DFT results

Compound; Space group; System; Functional; Result
tetragonal LaCu2SnSb; No. 129; -; HSE06; theoretical electronic band gap 0.00 eV
tetragonal LaAg2SnGe(100); No. 107; thickness t = 6.6 Å; r2SCAN; "mean nearest-neighbor separation 2.740 angstrom; vertical distance between the film's topmost and bottommost nuclei 5.348 angstrom; shortest nearest-neighbor distance 2.586 angstrom"
tetragonal ThNAt; No. 129; 2D slab, thickness 1 layer; MS0; electron affinity χ 2.82 eV
tetragonal Hf4CoP(101); No. 124; thickness t = 8.1 Å; MACE-MPA-0 (machine-learned potential); E_surf 1.76 J/m^2